Computed values

Within r2SCAN+rVV10 shifted to the HSE06 gap, rhombohedral Fr1 I2 K1 (space group R-3m) is found to have a refractive index perpendicular to the c axis at 589 nm of 1.77 and a c-axis refractive index at 589 nm of 1.78.